Calculated properties

* ordered In₀.₅Al₀.₅P₀.₇₅As₀.₂₅ in P-4m2: GGA-PBEsol atomic volume 23.4 Å³/atom
* Al₃AsSb₂ in P3m1, under 0.5 GPa: r²SCAN atomic volume 27.0 Å³/atom